First-principles data

v2-sregTM predicts that trigonal C5 Nb1 Si3 Ti1 in P3m1 has a density of states within about 0.2 eV of the Fermi level of 0.419 states/eV per atom.